| compound | space group | system | method | remark | result |
|---|---|---|---|---|---|
| monoclinic ZrO2 | P21/c | Ga on Zr's site next to N on O's site | HSE06 | the host may rearrange around N_O(+3) | binding energy (positive if they attract) (Ga_Zr(-1) + N_O(+3) → Ga_Zr–N_O(+2)) 2.78 eV |
| monoclinic HfO2 | P2_1/c | defect pair of fluorine in an interstitial position and a zirconium dopant on a hafnium site | HSE06 | the host may rearrange around Zr_Hf–F_i(0); Zr_Hf–F_i can rearrange into a lower defect; the host may rearrange around F_i(0); F_i can rearrange into a lower defect | binding energy (positive if they attract) (between neutral defects) 0.05 eV |